Calculated properties

crystal  method  remark  thermochemical threshold energy at 0 K [eV]
gas-phase EI fragmentation pathway SiCl₃(NCO) + e⁻ → [SiCl₃]⁺ + NCO + 2e⁻  CCSD(T)//ωB97X-D3(BJ)  not checked against measurements  12.96
gas-phase dissociative electron attachment e⁻ + RuCpH(CO)2 → RuCp(CO)2 + H⁻  r2SCAN-D4//ωB97X-D3(BJ)  not checked against measurements  2.44
Ga⁻ + Br channel of DEA to gaseous GaBr  r2SCAN-D4//ωB97X-D3(BJ)  not checked against measurements; an atom's spin-orbit lowering may be too small  3.83
EI fragmentation SiCl + e⁻ → Cl⁺ + Si + 2e⁻ in the gas phase  B2GP-PLYP-D3(BJ)//ωB97X-D3(BJ)  not checked against measurements  17.22
gas-phase electron-impact ion-pair formation SnH₂I + e⁻ → SnH₂⁺ (weakly bound complex) + I⁻ + e⁻  ωB97M-V//ωB97X-D3(BJ)  not checked against measurements  6.43
H⁻ production by DEA to gas-phase CHF₂I with CF₂I as the neutral fragment  r2SCAN-D4//ωB97X-D3(BJ)  not checked against measurements  3.25
gas-phase ion-pair formation e⁻ + MoO2Me → MoO2⁻ + CH3⁺ + e⁻  ωB97M-V//ωB97X-D3(BJ)  not checked against measurements  10.65
gas-phase DEA reaction BiH₂ + e⁻ → BiH⁻ + H  B2GP-PLYP-D3(BJ)//ωB97X-D3(BJ)  not checked against measurements  0.87
gas-phase dissociative ionization e⁻ + ZnH(NMe2) → ZnH⁺ + NMe2 + 2 e⁻  r2SCAN-D4//ωB97X-D3(BJ)  not checked against measurements  10.85
the gas-phase dissociative ionization e⁻ + Bi(OH)3 → Bi(OH)2 + OH⁺ + 2 e⁻  ωB97M-V//ωB97X-D3(BJ)  not checked against measurements  16.33
the gas-phase ion-pair formation e⁻ + WOCl4(SMe2) → WOCl3(SMe2)⁺ + Cl⁻ + e⁻  PBE0-D3(BJ)//ωB97X-D3(BJ)  not checked against measurements  6.44
electron-induced dipolar dissociation of gaseous BeBr₂ into Br⁻ and BeBr⁺  B2GP-PLYP-D3(BJ)//ωB97X-D3(BJ)  not checked against measurements  10.03
Cl⁺ fragment ion production via e⁻ + TaFCl₄ → TaFCl₃ + Cl⁺ + 2e⁻ in the gas phase  PBE0-D3(BJ)//ωB97X-D3(BJ)  not checked against measurements  16.80
O⁻ production by DEA to gas-phase PbO₂ with PbO as the neutral fragment  PBE0-D3(BJ)//ωB97X-D3(BJ)  not checked against measurements  0.28
reaction SiHF₃(g) + e⁻ → SiHF₂⁺(g) + F(g) + 2e⁻  ωB97M-V//ωB97X-D3(BJ)  not checked against measurements  15.27
gas-phase dissociative electron attachment e⁻ + AlH(NMe2)2 → AlH(NMe2) + NMe2⁻  B2GP-PLYP-D3(BJ)//ωB97X-D3(BJ)  not checked against measurements  3.44
dissociative electron attachment to gas-phase In(NCO)₃ forming NCO⁻ and In(NCO)₂  r2SCAN-D4//ωB97X-D3(BJ)  not checked against measurements  -0.05
the gas-phase dissociative electron attachment e⁻ + ZrHF → ZrH + F⁻  r2SCAN-D4//ωB97X-D3(BJ)  not checked against measurements; a ground state's spin is unsure  3.40
H⁺ fragment ion production via e⁻ + GaH₂(AsH₃) → GaH(AsH₃) + H⁺ + 2e⁻ in the gas phase  CCSD(T)//ωB97X-D3(BJ)  not checked against measurements  15.43
the gas-phase dissociative electron attachment e⁻ + Ge(NH2)3 → Ge(NH2)2 + NH2⁻  r2SCAN-D4//ωB97X-D3(BJ)  not checked against measurements  0.96
gas-phase ion-pair formation e⁻ + PtMe3(OH) → PtMe2(OH)⁻ + CH3⁺ + e⁻  B2GP-PLYP-D3(BJ)//ωB97X-D3(BJ)  not checked against measurements  9.65
Cl⁻ production by DEA to gas-phase ZrH₂Cl₂ with ZrH₂Cl as the neutral fragment  CCSD(T)//ωB97X-D3(BJ)  not checked against measurements; a structure keeps a stray imaginary mode  1.70
O⁺ fragment ion production via e⁻ + TaO(OH) → Ta(OH) + O⁺ + 2e⁻ in the gas phase  ωB97M-V//ωB97X-D3(BJ)  not checked against measurements; spin-contaminated  21.78
Br⁺ fragment ion production via e⁻ + AsClBr → AsCl + Br⁺ + 2e⁻ in the gas phase  r2SCAN-D4//ωB97X-D3(BJ)  not checked against measurements  14.55